Simulation summary

formula; symmetry; system; method; remark; result
tetragonal SnO; -; dilute substitutional Zr on the Sn site; r2SCAN+rVV10; -; "ΔH_sol at saturation 3.41 eV; ΔV -6.6 Å³ per solute atom; magnetic moment of the solute atom 0.1 μB; maximum binding energy between the solute and a neighbouring vacancy 1.39 eV"
La5Ir2; C2/c, No. 15; dilute solid solution of scandium; r2SCAN meta-GGA; it replaces La; "ΔH_sol at saturation 0.24 eV; ΔV -8.5 Å³ per solute atom"
ZrCuSiAs; P4/nmm, No. 129; dilute solid solution of phosphorus; r2SCAN meta-GGA; it replaces As; "ΔH_sol at saturation 0.28 eV; ΔV -3.7 Å³ per solute atom"
Y8Si11; Imm2; dilute Ga solute; r2SCAN meta-GGA; it replaces Si; "ΔH_sol at saturation 0.07 eV; ΔV 2.3 Å³ per solute atom"
Ti3Te4; C2/m, No. 12; dilute solid solution of nickel; r2SCAN+rVV10; it replaces Ti; "ΔH_sol at saturation 0.88 eV; ΔV -7.4 Å³ per solute atom; magnetic moment of the solute atom -0.9 μB"
MnGaGe; P4/nmm, No. 129; dilute solid solution of arsenic; r2SCAN meta-GGA; it replaces Ge; "ΔH_sol at saturation 0.46 eV; ΔV 2.3 Å³ per solute atom"
Sc2Co21B6; Fm-3m, No. 225; dilute solid solution of copper; r2SCAN meta-GGA; it replaces Co; "ΔH_sol at saturation 0.20 eV; ΔV -0.4 Å³ per solute atom"
Ba2ZrRuO6; Fm-3m, No. 225; dilute solid solution of chromium; r2SCAN meta-GGA; it replaces Ru; "ΔH_sol at saturation 0.18 eV; ΔV -2.1 Å³ per solute atom; magnetic moment of the solute atom -2.4 μB"